r²SCAN + T-matrix and Boltzmann transport predicts that Se_Si in elemental silicon (charge +2, defect conc. 1E20 cm-3, w/o free-carrier scattering) (remark: this method missed its lab check on dopants that give free carriers) has a mean phonon-defect scattering rate from the mass change alone (1 THz) of 0.095 ns⁻¹, a mean phonon-defect scattering rate from the mass change alone (1.5 THz) of 0.58 ns⁻¹, a mean phonon-defect scattering rate from the mass change alone (2 THz) of 2.5 ns⁻¹, a mean phonon-defect scattering rate from the mass change alone (3 THz) of 56 ns⁻¹, a mean phonon-defect scattering rate from the mass change alone (4 THz) of 89 ns⁻¹ and a mean phonon-defect scattering rate from the mass change alone (6 THz) of 43 ns⁻¹. r²SCAN + T-matrix and Boltzmann transport gives Li_Be in alpha-beryllium monoxide (charge -1, defect conc. 1E20 cm-3, w/o free-carrier scattering) (remark: this method missed its lab check on dopants that give free carriers) a mean phonon-defect scattering rate from the mass change alone (3 THz) of 0.0025 ns⁻¹, a mean phonon-defect scattering rate from the mass change alone (4 THz) of 0.0078 ns⁻¹, a mean phonon-defect scattering rate from the mass change alone (6 THz) of 0.041 ns⁻¹, a mean phonon-defect scattering rate from the mass change alone (8 THz) of 0.14 ns⁻¹, a mean phonon-defect scattering rate from the mass change alone (12 THz) of 1.1 ns⁻¹ and a mean phonon-defect scattering rate from the mass change alone (16 THz) of 1.1 ns⁻¹. HSE06 (partly with r²SCAN force constants) + T-matrix and Boltzmann transport gives S_As in aluminium arsenide (charge +1, defect conc. 1E20 cm-3, w/o free-carrier scattering) (remark: the same calculation in r2SCAN missed its lab check on dopants that give free carriers) a mean phonon-defect scattering rate from the mass change alone (0.5 THz) of 0.0051 ns⁻¹, a mean phonon-defect scattering rate from the mass change alone (1 THz) of 0.085 ns⁻¹, a mean phonon-defect scattering rate from the mass change alone (1.5 THz) of 0.46 ns⁻¹, a mean phonon-defect scattering rate from the mass change alone (2 THz) of 1.7 ns⁻¹, a mean phonon-defect scattering rate from the mass change alone (3 THz) of 14 ns⁻¹ and a mean phonon-defect scattering rate from the mass change alone (4 THz) of 40 ns⁻¹. PBEsol (partly with r²SCAN force constants) + T-matrix and Boltzmann transport gives Ge_In in indium monophosphide (charge +1, defect conc. 1E20 cm-3, w/o free-carrier scattering) (remark: the same calculation in r2SCAN missed its lab check on dopants that give free carriers) a mean phonon-defect scattering rate from the mass change alone (0.5 THz) of 0.0080 ns⁻¹, a mean phonon-defect scattering rate from the mass change alone (1 THz) of 0.17 ns⁻¹, a mean phonon-defect scattering rate from the mass change alone (1.5 THz) of 1.8 ns⁻¹, a mean phonon-defect scattering rate from the mass change alone (2 THz) of 14 ns⁻¹ and a mean phonon-defect scattering rate from the mass change alone (3 THz) of 14 ns⁻¹. HSE06 (partly with r²SCAN force constants) + T-matrix and Boltzmann transport predicts that Mn_Mg in magnesium monoxide (charge state +2, 3 unpaired electrons, free-carrier scattering neglected, defect concentration 1 × 10²⁰ cm⁻³) (remark: the same calculation in r2SCAN missed its lab check on dopants that give free carriers; leaves out scattering by the defect's spin or reorientation) has a mean phonon-defect scattering rate from the mass change alone (2 THz) of 0.17 ns⁻¹, a mean phonon-defect scattering rate from the mass change alone (3 THz) of 1.1 ns⁻¹, a mean phonon-defect scattering rate from the mass change alone (4 THz) of 5.8 ns⁻¹, a mean phonon-defect scattering rate from the mass change alone (6 THz) of 120 ns⁻¹, a mean phonon-defect scattering rate from the mass change alone (8 THz) of 42 ns⁻¹ and a mean phonon-defect scattering rate from the mass change alone (12 THz) of 17 ns⁻¹. r²SCAN + T-matrix and Boltzmann transport gives Sr_C in zinc-blende carborundum (charge +4, defect conc. 1E20 cm-3, w/o free-carrier scattering) (remark: this method missed its lab check on dopants that give free carriers; rough, as an atom is too loosely held to be harmonic) a mean phonon-defect scattering rate from the mass change alone (2 THz) of 0.57 ns⁻¹, a mean phonon-defect scattering rate from the mass change alone (3 THz) of 4.0 ns⁻¹, a mean phonon-defect scattering rate from the mass change alone (4 THz) of 22 ns⁻¹, a mean phonon-defect scattering rate from the mass change alone (6 THz) of 320 ns⁻¹, a mean phonon-defect scattering rate from the mass change alone (8 THz) of 100 ns⁻¹ and a mean phonon-defect scattering rate from the mass change alone (12 THz) of 66 ns⁻¹. r²SCAN + T-matrix and Boltzmann transport predicts that Ag_In in bixbyite diindium trioxide [Ia-3] (In site with C2 symmetry, neutral charge state, defect concentration 1 × 10²⁰ cm⁻³) (remark: this method missed its lab check; the change in the bonds probably reaches beyond the atoms calculated) has a mean phonon-defect scattering rate from the mass change alone (0.5 THz) of 5.8e-05 ns⁻¹, a mean phonon-defect scattering rate from the mass change alone (1 THz) of 0.00093 ns⁻¹, a mean phonon-defect scattering rate from the mass change alone (1.5 THz) of 0.0050 ns⁻¹, a mean phonon-defect scattering rate from the mass change alone (2 THz) of 0.018 ns⁻¹, a mean phonon-defect scattering rate from the mass change alone (3 THz) of 0.13 ns⁻¹ and a mean phonon-defect scattering rate from the mass change alone (4 THz) of 0.45 ns⁻¹. r²SCAN + T-matrix and Boltzmann transport predicts that Sb_Al in zinc-blende aluminum monophosphide (charge +2, defect conc. 1E20 cm-3, w/o free-carrier scattering) (remark: this method missed its lab check on dopants that give free carriers) has a mean phonon-defect scattering rate from the mass change alone (1 THz) of 0.52 ns⁻¹, a mean phonon-defect scattering rate from the mass change alone (1.5 THz) of 4.0 ns⁻¹, a mean phonon-defect scattering rate from the mass change alone (2 THz) of 28 ns⁻¹, a mean phonon-defect scattering rate from the mass change alone (3 THz) of 220 ns⁻¹, a mean phonon-defect scattering rate from the mass change alone (4 THz) of 73 ns⁻¹ and a mean phonon-defect scattering rate from the mass change alone (6 THz) of 58 ns⁻¹. HSE06 (partly with r²SCAN force constants) + T-matrix and Boltzmann transport gives K_Al in corundum (aluminum(III) oxide) (off-centre K configuration, q = -2, n_def = 1 × 10^20 cm^-3, phonon–electron scattering omitted) (remark: the same calculation in r2SCAN missed its lab check on dopants that give free carriers) a mean phonon-defect scattering rate from the mass change alone (2 THz) of 0.016 ns⁻¹, a mean phonon-defect scattering rate from the mass change alone (3 THz) of 0.089 ns⁻¹, a mean phonon-defect scattering rate from the mass change alone (4 THz) of 0.34 ns⁻¹, a mean phonon-defect scattering rate from the mass change alone (6 THz) of 3.8 ns⁻¹, a mean phonon-defect scattering rate from the mass change alone (8 THz) of 19 ns⁻¹ and a mean phonon-defect scattering rate from the mass change alone (12 THz) of 15 ns⁻¹. HSE06 (partly with r²SCAN force constants) + T-matrix and Boltzmann transport predicts that Y_Ga in gallium mononitride (charge state 0, 1×10²⁰ defects per cm³) (remark: the same calculation in r2SCAN missed its lab check; from a small supercell, whose images affect the defect strongly) has a mean phonon-defect scattering rate from the mass change alone (1 THz) of 0.0034 ns⁻¹, a mean phonon-defect scattering rate from the mass change alone (1.5 THz) of 0.018 ns⁻¹, a mean phonon-defect scattering rate from the mass change alone (2 THz) of 0.064 ns⁻¹, a mean phonon-defect scattering rate from the mass change alone (3 THz) of 0.46 ns⁻¹, a mean phonon-defect scattering rate from the mass change alone (4 THz) of 3.3 ns⁻¹ and a mean phonon-defect scattering rate from the mass change alone (6 THz) of 7.4 ns⁻¹. r²SCAN + T-matrix and Boltzmann transport gives Mg_Ga in gallium monophosphide (charge -1, defect conc. 1E20 cm-3, w/o free-carrier scattering) (remark: this method missed its lab check on dopants that give free carriers) a mean phonon-defect scattering rate from the mass change alone (0.5 THz) of 0.0038 ns⁻¹, a mean phonon-defect scattering rate from the mass change alone (1 THz) of 0.064 ns⁻¹, a mean phonon-defect scattering rate from the mass change alone (1.5 THz) of 0.35 ns⁻¹, a mean phonon-defect scattering rate from the mass change alone (2 THz) of 1.3 ns⁻¹ and a mean phonon-defect scattering rate from the mass change alone (3 THz) of 12 ns⁻¹. r²SCAN + T-matrix and Boltzmann transport gives Zr_Al in aluminium nitride (charge 0, 1 unpaired e⁻, defect conc. 1E20/cm³) (remark: this method missed its lab check; leaves out scattering by the defect's spin or reorientation; the change in the bonds probably reaches beyond the atoms calculated; the force constants are rough) a mean phonon-defect scattering rate from the mass change alone (2 THz) of 0.81 ns⁻¹, a mean phonon-defect scattering rate from the mass change alone (3 THz) of 6.0 ns⁻¹, a mean phonon-defect scattering rate from the mass change alone (4 THz) of 38 ns⁻¹, a mean phonon-defect scattering rate from the mass change alone (6 THz) of 200 ns⁻¹, a mean phonon-defect scattering rate from the mass change alone (8 THz) of 60 ns⁻¹ and a mean phonon-defect scattering rate from the mass change alone (12 THz) of 63 ns⁻¹. r²SCAN + T-matrix and Boltzmann transport predicts that S_Ge in zinc-blende Ge0.5Si0.5 (modeled as ordered, spin-1/2 defects of charge +1 at 1 × 10²⁶ m⁻³, scattering by free carriers omitted) (remark: this method missed its lab check on dopants that give free carriers; leaves out scattering by the defect's spin or reorientation; rough, as its electronic state depends on the k-points; the real, disordered material conducts heat much less well; its structure depends on the supercell's size) has a mean phonon-defect scattering rate from the mass change alone (0.5 THz) of 0.0030 ns⁻¹, a mean phonon-defect scattering rate from the mass change alone (1 THz) of 0.048 ns⁻¹, a mean phonon-defect scattering rate from the mass change alone (1.5 THz) of 0.26 ns⁻¹, a mean phonon-defect scattering rate from the mass change alone (2 THz) of 0.93 ns⁻¹, a mean phonon-defect scattering rate from the mass change alone (3 THz) of 9.2 ns⁻¹ and a mean phonon-defect scattering rate from the mass change alone (4 THz) of 36 ns⁻¹. PBEsol (partly with r²SCAN force constants) + T-matrix and Boltzmann transport gives Ta_Ga in β-gallium sesquioxide [C2/m] (octahedrally coordinated Ga site, q = +2, defect density 1e20 cm⁻³, without phonon-carrier scattering) (remark: the same calculation in r2SCAN missed its lab check on dopants that give free carriers; the longest shear waves are probably too slow) a mean phonon-defect scattering rate from the mass change alone (1 THz) of 0.28 ns⁻¹. PBEsol (partly with r²SCAN force constants) + T-matrix and Boltzmann transport predicts that H_C in carbon [Fd-3m] (off-centre H configuration, q = +1, n_def = 1 × 10^20 cm^-3, phonon–electron scattering omitted) (remark: the same calculation in r2SCAN missed its lab check on dopants that give free carriers; from a small supercell, whose images affect the defect strongly) has a mean phonon-defect scattering rate from the mass change alone (4 THz) of 0.036 ns⁻¹, a mean phonon-defect scattering rate from the mass change alone (6 THz) of 0.18 ns⁻¹, a mean phonon-defect scattering rate from the mass change alone (8 THz) of 0.54 ns⁻¹, a mean phonon-defect scattering rate from the mass change alone (12 THz) of 2.6 ns⁻¹, a mean phonon-defect scattering rate from the mass change alone (16 THz) of 9.2 ns⁻¹ and a mean phonon-defect scattering rate from the mass change alone (24 THz) of 39 ns⁻¹. HSE06 (partly with r²SCAN force constants) + T-matrix and Boltzmann transport gives Na_Zn in zinc monoxide (charge -1, defect conc. 1E20 cm-3, w/o free-carrier scattering) (remark: the same calculation in r2SCAN missed its lab check on dopants that give free carriers) a mean phonon-defect scattering rate from the mass change alone (1.5 THz) of 0.30 ns⁻¹, a mean phonon-defect scattering rate from the mass change alone (2 THz) of 0.91 ns⁻¹, a mean phonon-defect scattering rate from the mass change alone (3 THz) of 6.6 ns⁻¹ and a mean phonon-defect scattering rate from the mass change alone (4 THz) of 22 ns⁻¹.